crystal  system  theory  remark  result
gaseous InMe  name: methylindium  r2SCAN-D4//ωB97X-D3(BJ)  not checked against measurements  IP_vert 7.43 eV; IP_ad 7.26 eV
rupture of the Si–N linkage of Si(NH2)3–NH2 (a molecular model of silicon nitride) by H3PO4 and H3O⁺ acting together in water  3 further explicit waters, etchant at 1 mol/L, its parts already together, associative path  ωB97M-V/C-PCM//B3LYP-D4  this method missed its lab check  Gibbs free energy of the reactant complex relative to the separated reactants at 25 °C -55.0 kJ mol⁻¹; relative Gibbs energy of TS1 (Si-O formation, 25 °C, separated reactants taken as zero) -40.0 kJ mol⁻¹; Gibbs free energy at 25 °C of adduct intermediate Int1 referenced to the infinitely separated reactants -57.6 kJ mol⁻¹; second-intermediate free energy referenced to the free reactants (adduct, 25 °C) -47.0 kJ mol⁻¹; Gibbs free energy of TS2 (4 H transfers) relative to the separated reactants at 25 °C -34.9 kJ mol⁻¹; Gibbs free energy change for forming the third intermediate (adduct) from the isolated reactants at 25 °C -128.5 kJ mol⁻¹